compound, case, functional, remark, result
non-crystalline Ga-Zn oxide of metal composition Ga:Zn = 5:1, "Ga atom (bonded to 5 O at 1.86 to 2.00 Å), defect-free, melt-quenched sample 3", HSE06 on r2SCAN geometries, such values missed their lab check; a learned potential made the glass, gallium-71 quadrupolar coupling C_Q 21.9 MHz
adsorbate-free β-Si₃N₄(0001), "surface N atom (bonded to 2 Si, and to Pt of the adsorbate; 0.3 Å below the adsorbate-free surface's top heavy atom) beside reacted Pt(MeCp)Me3 (split into C9H15Pt (on N and Si) and H (on N)), surface concentration Γ = 0.67 nm⁻²", r2SCAN ΔSCF on r2SCAN+rVV10 geometries, "its lab check passed, but had no case like this; the surface is metastable, as it has a lower form; other products may be lower", "N 1s BE (vs. E_vac of the adsorbate-free surface, one-point calibration to experiment) 401.71 eV; N 1s binding energy shift relative to the substrate peak -0.93 eV; N 1s initial-state shift vs. the substrate line -0.64 eV; final-state component of the N 1s CLS (referenced to the substrate line) -0.29 eV"